DFT results

Within MACE-MPA-0 (machine-learned potential), Ag2Cu3Al (space group P2/m) is found to have an energy of formation of -0.02 eV/atom.